Simulation summary

[r2SCAN] Nb₃NiSi₃ [C2/m], face: (0 0 1), rich: Si: γ_(001) (most stable termination, Si-rich limit) = 1.90 J m⁻², work function of the energetically preferred (001) termination in the silicon-rich limit = 4.53 eV